Calculated properties

Formula  Symmetry  Case  Method  WF [eV]
Fe8N  I4/mmm  (101) surface plane, 16.5-Å-thick slab  DFT-PBEsol  4.96